First-principles data

1. LiBaBi in P6_3/mmc, #194, keeping the LiBaSb lattice: BLYP calculated minimum direct energy gap 0.815 eV
2. RbRhS2 in R3m, #160: SCAN cell volume per atom 21.0 Å^3/atom
3. YPd2Al in P63/mmc, at 6 GPa: HSE12 density of states within about 0.2 eV of the Fermi energy 0.421 states/eV per atom
4. ScTaAg8 in P4/m, #83: HSE06 lowest q = 0 optical phonon frequency ν_opt (minus sign if imaginary) 81.34 cm-1